PET-OMat-S (machine-learned potential) gives CrMnRh6 in P4/mmm a V/N of 13.6 Å3/atom.
HSE06 gives AlBN2(100) surface in P-4m2 (film thickness 7.0 Å) an average nearest-neighbor distance ⟨dNN⟩ of 1.647 angstrom, a z_max − z_min of the slab's atomic positions of 5.920 angstrom and a minimum atomic pair distance r_min of 1.489 angstrom.
GAM gives Ca substituting for La in LaYPt2 in Amm2 (1 in 6) a DOS near EF (about ±0.4 eV) of 0.690 states/eV per atom.
HSE06 gives the point defect In_Mg (site 2 of 2) in Mg2ZnSn5O8 in Pmm2 (1/4 substitution) (remark: doubtful: it includes the strain energy of another functional's geometry) an energy of substitution of 2.96 eV.
PBEsol predicts that Sc4SbTeS2 in P2/m has a transverse elastic wave velocity in the polycrystal of 3.248 km s⁻¹ and a θD from elastic constants of 392.8 K.
PBEsol predicts that Zr substituting for Ba (14-fold site) in Ba2Mg3Si4 in P-1 (1 in 8) has an energy of substitution of 2.00 eV.
PBEsol predicts that the point defect V_Ga (q = 0) in Ti3GaC in Cmmm (30-atom simulation cell) has a DOS near EF (about ±0.4 eV) of 0.755 states/eV per atom.
HSE06 gives the point defect As_N (site 2 of 2) in In3NP2 in Cm (1/6 substitution) a calculated largest gap near EF of 0.278 eV and a calculated energy gap between occupied and unoccupied states of 0.278 eV.